{"compound": "Sc in place of one Al atom 2.9 Å below the Al-terminated NiAl(100) surface", "method": "rev-vdW-DF2", "remark": "this method missed its lab check on pure metals", "segregation energy relative to the equivalent site 5.7 Å below the surface (negative if this site is favored) [eV]": -0.25}
{"compound": "Pt", "space_group": "Fm-3m", "system": "Ga replacing Pt at the peak of the γ-surface path for a 1/6[11-2] displacement on (111)", "method": "r2SCAN", "remark": "not checked against measurements", "E_seg at the site nearest the fault plane, negative for binding [eV]": 0.004, "segregation energy at the lowest-energy site near the fault (negative = bound) [eV]": -0.034, "Δγ per 1% of sites (dilute random solution estimate) [mJ/m²]": -3.6}
{"compound": "SiC", "space_group": "P63mc", "system": "O_Si at the (4,4) quadruple Shockley stacking fault (4SSF) on (0001), 4H polytype, Zhdanov stacking sequence running towards the silicon face, in the 0 charge state", "method": "PBEsol on rescaled r2SCAN geometries (VASP)", "remark": "not checked against measurements", "stacking-fault segregation energy (site closest to the fault plane, bulk h-site reference, negative if favorable) [eV]": -0.010}
{"compound": "one scandium atom incorporated on the silicon sublattice of CoSi at 3.0 Å below the Co/Si-terminated (100) face", "method": "rev-vdW-DF2", "remark": "this method missed its lab check on pure metals", "segregation energy relative to the equivalent site 4.4 Å below the surface (negative if this site is favored) [eV]": -0.08}